Computed values

HoPd3S4 (Pm-3n, cubic), (211) face by DFT-r2SCAN => r²SCAN adsorption energy of O 0.63 eV, DFT-r2SCAN CO adsorption energy -1.51 eV, r2SCAN adsorption energy of O relative to that of CO 2.138 eV
FeB-type MnB (Pnma, orthorhombic), (210) face by DFT-r2SCAN => r²SCAN adsorption energy of O -1.013 eV
Co4GaGe3 (R3), (11-20) surface by DFT-r2SCAN => r²SCAN adsorption energy of O 0.238 eV
Mn6Ni16As7 (Fm-3m, cubic), (111) face by DFT-r2SCAN => r²SCAN adsorption energy of O -1.27 eV, r²SCAN adsorption energy of C 1.35 eV, r2SCAN adsorption energy of C relative to that of O 2.617 eV
B2 CoGa, (110) face by DFT-r2SCAN => r²SCAN adsorption energy of O 0.06 eV, r²SCAN adsorption energy of C 2.68 eV, r2SCAN adsorption energy of C relative to that of O 2.627 eV
Zr2Co17 (R-3m), (10-11) surface by DFT-r2SCAN => r²SCAN adsorption energy of O -1.683 eV
Fe3Co2 (R-3m, rhombohedral), (01-15) face by DFT-r2SCAN => r²SCAN adsorption energy of O -0.991 eV
YHf4N5 (I4/m), (001) surface by DFT-r2SCAN => r²SCAN adsorption energy of O -1.803 eV
quadruple perovskite HoCu3Fe4O12, (110) face by DFT-r2SCAN => r²SCAN adsorption energy of O 2.721 eV, DFT-r2SCAN OOH adsorption energy 3.27 eV, r2SCAN adsorption energy of O relative to that of OOH -0.55 eV
β-NiAl, (110) face by DFT-r2SCAN => r²SCAN adsorption energy of O -0.683 eV
Y7In3N2 (Cmmm, orthorhombic), (010) face by DFT-r2SCAN => r²SCAN adsorption energy of O -1.699 eV
B20 MnSi (P213), (100) surface by DFT-r2SCAN => r²SCAN adsorption energy of O -0.819 eV
YMoC2 (Pnma, orthorhombic), (010) face, slab: large by DFT-r2SCAN => r²SCAN adsorption energy of O -1.82 eV
rock-salt ZrC (Fm-3m, cubic), (100) face, slab: large by DFT-r2SCAN => r²SCAN adsorption energy of O -0.30 eV
Fe4CoSiB2 (I4/mcm, tetragonal), (102) face, slab: large by DFT-r2SCAN => r²SCAN adsorption energy of O -0.866 eV
IrAl5 (I4/mcm), (110) surface by DFT-r2SCAN => r²SCAN adsorption energy of O -2.542 eV